Simulation summary

## Ni₃Si (Pm3̄m), sulfur trapped by the nickel vacancy, S coordinated by 11 Ni and 1 Si, one Si displaced from its lattice site onto the Ni sublattice
RPBE on rescaled r2SCAN geometries results
remark: not checked against measurements; the small cell strains the interstitial, raising its energy
interstitial S–vacancy binding energy without zero-point correction (positive = attractive): 2.96 eV
trapping energy of interstitial sulfur at the vacancy (positive if trapping is favourable, including r2SCAN zero-point energy): 2.99 eV

## SiTi (Pnma), sulfur trapped by the silicon vacancy, S coordinated by 7 Ti and 2 Si
RPBE on rescaled r2SCAN geometries results
remark: not checked against measurements
interstitial S–vacancy binding energy without zero-point correction (positive = attractive): 4.90 eV
trapping energy of interstitial sulfur at the vacancy (positive if trapping is favourable, including r2SCAN zero-point energy): 4.92 eV

## Si₂Zr (Cmcm), sulfur trapped by the silicon vacancy, minimum-energy V_Si site, local environment of S: 8 Si, 4 Zr
RPBE on rescaled r2SCAN geometries results
remark: not checked against measurements; includes the vacancy's move to another kind of site
interstitial S–vacancy binding energy without zero-point correction (positive = attractive): 3.53 eV
trapping energy of interstitial sulfur at the vacancy (positive if trapping is favourable, including r2SCAN zero-point energy): 3.53 eV

## Ta (Im3̄m), S bound to a monovacancy, S adjacent to 5 Ta
RPBE on rescaled r2SCAN geometries results
remark: not checked against measurements
interstitial S–vacancy binding energy without zero-point correction (positive = attractive): 2.52 eV
trapping energy of interstitial sulfur at the vacancy (positive if trapping is favourable, including r2SCAN zero-point energy): 2.56 eV

## AlN₂Ti (I4₁/amd), sulfur trapped by the nitrogen vacancy, S environment Al_3Ti_3N_2
RPBE on rescaled r2SCAN geometries results
remark: not checked against measurements; the small cell strains the interstitial, raising its energy
interstitial S–vacancy binding energy without zero-point correction (positive = attractive): 5.67 eV
trapping energy of interstitial sulfur at the vacancy (positive if trapping is favourable, including r2SCAN zero-point energy): 5.67 eV